Calculated properties

At the HSE06 ΔSCF on r²SCAN+rVV10 geometries level, a surface Si atom (bonded to H and 3 Si, and to Ru of the adsorbate; 0.2 Å below the adsorbate-free surface's top heavy atom) beside the adsorbed product of the step Si-H* + Ru(EtCp)(dmpd) → Si-Ru(EtCp)* + Hdmpd (dmpd = 2,4-dimethylpentadienyl) on (2×1)-reconstructed Si(100) surface with each dimer atom capped by one H (adsorbate coverage of 0.85 per nm²) (remark: its lab check passed, but had no case like this; the product may have lower forms) shows a Si 2p3/2 core-electron binding energy (CEBE) from the adsorbate-free substrate's vacuum level on a scale anchored to one measured line of 104.04 eV and a Si 2p3/2 chemical shift referenced to the substrate's own Si 2p3/2 line of 0.13 eV. According to r²SCAN ΔSCF on r²SCAN+rVV10 geometries, a surface Si atom (bonded to 3 O, and to C of the adsorbate; 1.4 Å below the adsorbate-free surface's top heavy atom) beside reacted MgCp2 (split into C5H5Mg (on O) and C5H5 (on Si)) on dried amorphous SiO2, with strained, exposed Si and 1.4 free OH per nm² (coverage 0.69 per nm²) (remark: its lab check passed, but had no case like this; one small patch, and a learned potential made the glass; the surface is metastable, as it has a lower form; other products may be lower) has a Si 2p3/2 core-electron binding energy (CEBE) from the adsorbate-free substrate's vacuum level on a scale anchored to one measured line of 108.18 eV, a Si 2p3/2 chemical shift referenced to the substrate's own Si 2p3/2 line of -0.63 eV, a Si 2p3/2 CLS in the initial-state approximation, relative to the substrate peak of -0.29 eV and a relaxation contribution to the Si 2p3/2 chemical shift with respect to the substrate peak of -0.34 eV. According to RPBE ΔSCF on r²SCAN+rVV10 geometries, a surface Si atom (bonded to 4 Ni and Si; level with the surface's top heavy atom; one of 4 alike) of pristine (010) facet of Pnma NiSi (smallest lattice constant b) (remark: its lab check passed, but had no case like this; the thin slab distorts; the surface is metastable, as it has a lower form) has a Si 2p3/2 binding energy (referenced to the Fermi level, calibrated to one measured line) of 99.10 eV and a Si 2p3/2 chemical shift referenced to the substrate's own Si 2p3/2 line of -0.57 eV.